Calculated properties

| crystal | space group | case | theory | remark | result |
|---|---|---|---|---|---|
| the gas-phase protolysis IrF6 + PH3 → Ir(PH2)F5 + HF | - | - | transition-state theory with Eckart tunneling on PW6B95-D3(BJ)//ωB97X-D3(BJ) | the same calculation in ωB97M-V missed its lab check on rates; needs a change of spin, so may be far slower; a path in another spin may be far faster; strong spin-orbit coupling is left out | log10 of the high-pressure-limit rate constant (cm³ molecule⁻¹ s⁻¹) at 100 °C on the quartet surface -14.4; log10 of the high-pressure-limit rate constant (cm³ molecule⁻¹ s⁻¹) at 200 °C on the quartet surface -13.6; log10 of the high-pressure-limit rate constant (cm³ molecule⁻¹ s⁻¹) at 300 °C on the quartet surface -13.0; log10 of the high-pressure-limit rate constant (cm³ molecule⁻¹ s⁻¹) at 400 °C on the quartet surface -12.6 |
| cation-anion co-doped m-ZrO$_2$ (P21/c), La on 6.25% of cation sites, Cl on 3.12% of anion sites | - | fully relaxed, single Zr$_{30}$La$_2$O$_{62}$Cl$_2$ SQS | HSE06 | not checked against measurements | one third of the trace of the optical dielectric tensor 4.56 |
| the gas-phase ligand exchange MoBr4 + BCl3 → MoBr3Cl + BBrCl2 | - | - | transition-state theory with Eckart tunneling on PW6B95-D3(BJ)//ωB97X-D3(BJ) | not checked against measurements; one step's saddle wasn't found in DFT | log₁₀[k$_∞$(100 °C)/(cm³ molec⁻¹ s⁻¹)] -17.6; log₁₀[k$_∞$(200 °C)/(cm³ molec⁻¹ s⁻¹)] -16.9; log₁₀[k$_∞$(300 °C)/(cm³ molec⁻¹ s⁻¹)] -16.4; log₁₀[k$_∞$(400 °C)/(cm³ molec⁻¹ s⁻¹)] -16.0 |
| amorphous In-Ga-Zn-O (In:Ga:Zn = 1:4:1) | - | O atom (bonded to 1 In and 2 Ga; 2.68 Å from the defect) at interstitial H (charge -1; as a hydroxyl; nearest metals Ga at 2.4 Å, Ga at 2.5 Å, In at 2.5 Å, Ga at 3.3 Å and Ga at 3.5 Å) | r²SCAN | not checked against measurements; a learned potential made the glass; the structure isn't a minimum in HSE06; metals trap two of the electrons, and in HSE06 such forms are almost never as stable as charge +1; includes a lasting rearrangement of the glass; without the cell's charged background, about 0.2 eV higher per unit of positive charge; with the core hole its sign may differ | O 1s XPS binding energy shift (initial-state approximation) referenced to the mean of all O sites in the defect-free film 0.45 eV; initial-state contribution to the O 1s binding energy shift, referenced to the same atom with no defect present -0.01 eV |
| ZnTe | F-43m | Pb on Zn's site, with the pure elements as reservoirs | HSE06 | not checked against measurements | E$_{form}$ (E$_F$ at midgap) 1.90 eV; lowest-formation-energy charge state at midgap 0.00 e; defect formation energy of the +2 charge state for E$_F$ at the valence band edge 1.08 eV; defect formation energy of the +1 charge state for E$_F$ at the valence band edge 1.25 eV; defect formation energy of the 0 charge state for E$_F$ at the valence band edge 1.90 eV |
| the reaction SiH3N(CH3)2* → SiH2N(CH3)2* + H* on Si-terminated IrSi(011) (axes b < a < c) precovered with 3.8 PF3 per nm² | - | 1.57 nm² cell | optB88-vdW//rev-vdW-DF2 | the same calculation in rev-vdW-DF2 missed its lab check on clean surfaces' barriers; the layer rearranges into a higher form than its reference, and a lower one may exist | E$_a$ from the adsorbed reactant 0.41 eV |
| solid Ni(C8H16N3S2)2 (C8H16N3S2 has SMILES CCN(CC)C([S-])=NC(=S)N(C)C) | - | crystalline molecular solid, P21/c symmetry, primitive-cell Z = 2 | r2SCAN+rVV10//rev-vdW-DF2 | the same calculation in rev-vdW-DF2 missed its lab check on differences between like compounds; melting and decomposition are ignored; a very soft mode may overstate the entropy and pressure | common logarithm of the equilibrium vapor pressure in Pa at 25 °C -17.7; common logarithm of the equilibrium vapor pressure in Pa at 275 °C 0.1; common logarithm of the equilibrium vapor pressure in Pa at 325 °C 1.9; common logarithm of the equilibrium vapor pressure in Pa at 375 °C 3.4; sublimation temperature at 1 Torr vapor pressure 606 K |
| HNMe2 adsorbed on GaAs(100)-(2×2), ending in As-S pairs | - | coverage 0.78 per nm², intact | HSE06-D3//r2SCAN+rVV10 | not checked against measurements | ΔE$_{ads}$ (negative means binding) -1.06 eV |
| ZnTe (F-43m) with 6.25% of the Te atoms replaced by Br (1.1×10²¹ cm⁻³) | - | neutral dopant repeated periodically, cell clamped at the dopant-free r2SCAN+rVV10 lattice, SO coupling ignored | LAK on r2SCAN geometries | not checked against measurements | ΔE$_V$ on doping (host-core aligned) -0.129 eV; unfolded weight at the valence band edge E$_v$ 93 %; bromine character of the valence band edge 1.2 %; energy shift of the bottom of the conduction band on doping, with the cores of the host atoms lined up -0.315 eV; spectral weight retained by the conduction band edge 86 %; proportion of the CBM wavefunction residing on Br 3.8 % |
| a-GaZnO (Ga:Zn = 2:1) | - | O atom (bonded to 2 Ga and 1 Zn; 3.73 Å from the defect) at an O vacancy with one H 2.5 Å away (charge -1; as H on metal; the missing O was bonded to 2 Ga and 2 Zn; the metals nearest to the vacant site are Zn at 1.6 Å, Ga at 2.1 Å, Ga at 2.2 Å, Zn at 2.4 Å and Ga at 3.6 Å) | LAK on r2SCAN geometries | such values missed their lab check; a learned potential made the glass; metals trap two of the electrons; the sign means little, as η is near 1 | C_Q (e²qQ/h) of ¹⁷O -4.22 MHz |
| anatase titanium dioxide | - | N$_\text{O}$ center, total magnetic moment 2 μB for q = +3 and 1 μB for q = +2, metastable configuration at q = +2 | r2SCAN + one-dimensional multiphonon theory with HSE06 coupling | one charge is never the lowest (negative U); the host also self-traps holes; from an extrapolated curve; such values missed their lab check badly, and real capture can be far faster | direct nonradiative multiphonon hole capture cross section at room temperature, initial charge state +2 8e-17 cm² |
| unsaturated bond on a Si atom bonded to three C atoms, close to the interface of SiO$_2$ on the polar faces of 4H-SiC, model 3 | - | 0.6 Å into the 4H-SiC from interface 1, the Si face, (0001), of 4H-SiC against SiO2, total charge 0, reaction: Si• + HCl → Si-Cl + H | LC-ωPBE | one path at one site in one model; not checked against measurements | reaction energy at infinite separation of reactants and products 0.05 eV |